Calculations on a surface Hf atom (bonded to 6 O, and to F of the adsorbate; 1.3 Å below the adsorbate-free surface's top heavy atom) beside reacted HF (split into F (on Hf) and H (on O)) on HfO2(-111) (monoclinic, clean surface) (θ = 0.76 nm⁻²) with HSE06 ΔSCF on r²SCAN+rVV10 geometries (remark: its lab check passed, but had no case like this; its calibration, in a metal, may not carry over; other products may be lower; less sure for a transition metal in a compound) yield a core-level Hf 4f7/2 binding energy (from the vacuum level of the adsorbate-free surface, calibrated to one measured line) of 21.51 eV.
With r²SCAN ΔSCF on r²SCAN+rVV10 geometries, we obtain for a Hf atom (in a molecule with no bond to the surface; bonded to 3 N and 5 C) of intact adsorbed HfCp(NMe2)3 on non-crystalline SiO2 carrying 4.1 Si-CH3 terminations per nm² of surface (θ = 0.69 nm⁻²) (remark: its lab check passed, but had no case like this; one small patch, and a learned potential made the glass; its calibration, in a metal, may not carry over; less sure for a transition metal in a compound) a core-level Hf 4f7/2 binding energy (from the vacuum level of the adsorbate-free surface, calibrated to one measured line) of 19.81 eV.